BEEF-vdW gives a (100) slab of SrZnO2 [Pnma] (8.7 Å thin film) (remark: doubtful: the cells may differ in a second way, such as a distortion that only some of them made, so their differences needn't come from the stated change) an electron affinity χ of 4.06 eV. OFR2 predicts that the (100) surface of Ca2MgPAs [Cmc21] (8.4 Å film) has an electron affinity χ of 2.98 eV. r2SCAN meta-GGA predicts that a (10-10) slab of KCrS2 [P-3m1] (6.2 Å thin film) has an electron affinity χ of 4.02 eV. r2SCAN meta-GGA predicts that the (010) surface of Ca2CoTeO6 [P21/c] (5.6 Å film) has an electron affinity χ of 4.82 eV. optB88-vdW gives a (100) slab of BaGaAl [P4/nmm] (4.4 Å thin film) an electron affinity χ of 2.73 eV. HSE06 hybrid DFT gives a sheet of CrSeI [P2_1/m] (1-layer slab) an electron affinity χ of 4.27 eV. DFT (PBEsol) gives a (11-20) slab of Zr2TaSiC4 [P3m1] (6.8 Å thin film) an electron affinity χ of 3.35 eV. HSE12s gives a (100) slab of ordered CdS0.2Te0.8 [I-4m2] (4.5 Å thin film) an electron affinity χ of 3.44 eV. WC gives the (010) surface of K2HOCl [P21/m] (8.3 Å film) an electron affinity χ of 0.64 eV. HSE06 hybrid DFT predicts that a (010) slab of ordered Cd0.5Zn0.5S [Pmc2_1] (20.6 Å thin film) has an electron affinity χ of 3.79 eV. DFT-LDA predicts that the (010) surface of Bi2InS4I [C2/m] (3.9 Å film) has an electron affinity χ of 4.27 eV. r2SCAN meta-GGA predicts that a (11-20) slab of CsHgInCl6 [P312] (6.8 Å thin film) has an electron affinity χ of 3.99 eV. DFT (PBEsol) predicts that a (11-20) slab of SnGeSiO6 [P312] (9.6 Å thin film) has an electron affinity χ of 6.22 eV. N12 predicts that a (001) slab of TlPO3 [P2_1/c] (18.1 Å thin film) has an electron affinity χ of 2.27 eV. mBEEF gives the (100) surface of SrS3 [P-421m] (6.7 Å film) an electron affinity χ of 3.87 eV. HISS+SOC gives a (001) slab of LuNbO4 [C2/m] (6.7 Å thin film) an electron affinity χ of 3.22 eV. MS2 predicts that a (11-20) slab of KO3Br [R3m] (11.9 Å thin film) has an electron affinity χ of 2.28 eV. HSE06 hybrid DFT predicts that a sheet of Ge6SnSe8 [R-3] (1 layer) has an electron affinity χ of 4.51 eV. DFT-LDA gives the (11-20) surface of MgS2 [R-3m] (9.8 Å film) an electron affinity χ of 4.19 eV. r2SCAN meta-GGA predicts that a (11-20) slab of CaSn2Te3 [P-3m1] (4.5 Å thin film) has an electron affinity χ of 3.08 eV. r2SCAN meta-GGA gives a (100) slab of K2NiF4-type Ca2SiO4 (3.6 Å thin film) an electron affinity χ of 1.11 eV. r²SCAN+D3(BJ) gives a sheet of NbSeSI2 [P-1] (2-layer-thick film) an electron affinity χ of 3.83 eV. r2SCAN meta-GGA predicts that a (100) slab of Rb2AgBiCl6 [I4/m] (11.0 Å thin film) has an electron affinity χ of 3.80 eV. BEEF-vdW gives a sheet of YFBr2 an electron affinity χ of 3.83 eV. r2SCAN meta-GGA gives a (11-20) slab of Cs2FeF6 [P-3m1] (6.1 Å thin film) an electron affinity χ of 5.07 eV. HSE06 hybrid DFT predicts that a (11-20) slab of CaIr2O6 [P-31m] (7.9 Å thin film) (remark: doubtful: this k-mesh is coarse for a metal) has an electron affinity χ of 5.41 eV. HISS predicts that a (100) film of SrTeO4 (about 8 Å thick, with S for the outermost O) has an electron affinity χ of 5.66 eV. r2SCAN meta-GGA predicts that the (101) surface of tetragonal scheelite BiVO4 [I41/a] (14.0 Å film) has an electron affinity χ of 3.60 eV. r2SCAN meta-GGA predicts that a neutral Te vacancy in a sheet of SiBiTe3 (30-atom cell) (remark: doubtful) has an electron affinity χ of 4.30 eV. HSE06 hybrid DFT predicts that a (010) slab of RbLiCdS2 [C2/m] (6.3 Å thin film) has an electron affinity χ of 2.79 eV. r2SCAN meta-GGA predicts that the (010) surface of Ba2Se3 [Cmc21] (13.2 Å film) has an electron affinity χ of 2.71 eV. HISS+SOC predicts that a (010) slab of Sr2Bi2O2Te3 [C2/m] (4.2 Å thin film) has an electron affinity χ of 3.25 eV.